Simulation summary

interstitial H near Si3N4 on polar Al0.25Ga0.75N faces (a-Si3N4 on N-face Al0.25Ga0.75N(000-1), interface 2, 5.7 Å into the Si3N4, q = +1: bonded to 1 N, q = -1: bonded to 1 Si) was studied in TASK (remark: one site in one model; one charge is only metastable; its rebonding leaves an atom further out short of a bond; the H stays a proton, with its electrons on the stack's own atoms; the same calculation in HSE06 missed its lab check), where its energy of the +1/0 transition level relative to the valence-band edge of Al0.25Ga0.75N equals 4.28 eV.

Within HISS, an O vacancy near the interface of a SiO2 layer on the polar faces of Al0.25Ga0.75N (SiO2/Al0.25Ga0.75N interface #2 (N-polar, (000-1)), 1.4 Å on the amorphous SiO2 side, bonded to 2 Si) (remark: one site in one model; a metastable level in HSE06; the same calculation in HSE06 missed its lab check) is found to have an energy of the +1/0 transition level relative to the valence-band edge of Al0.25Ga0.75N of 1.73 eV.

Within DFT (r2SCAN), an Al vacancy near the interface of Al2O3 on Al0.25Ga0.75N(0001) (0.8 Å into the Al0.25Ga0.75N from interface 1, the Ga face, (0001), of Al0.25Ga0.75N against Al2O3, at a site bonded to 3 N + 1 O) (remark: one site in one model; one charge is only metastable; the defect moves or rebonds away from this site; includes a wider rearrangement of the stack; not converged with the cell's size; the same calculation in HSE06 missed its lab check) is found to have an energy of the +4/+3 transition level relative to the valence-band edge of Al0.25Ga0.75N of -0.35 eV.